Calculated properties

amorphous-phase InGaZnO4, O atom (bonded to 2 In and 1 Ga; 3.61 Å from the defect) at an O vacancy (charge 0; the missing O was bonded to 3 In; nearest metals In at 1.7 Å, In at 1.8 Å, In at 2.1 Å, Zn at 3.1 Å and In at 3.2 Å) by DFT (r2SCAN) (remark: not checked against measurements; a learned potential made the glass; with the core hole its sign may differ) → O 1s BE shift (initial state only) vs. mean O BE of the defect-free film 0.42 eV, O 1s binding energy shift in the initial-state approximation, relative to the same atom without the defect 0.23 eV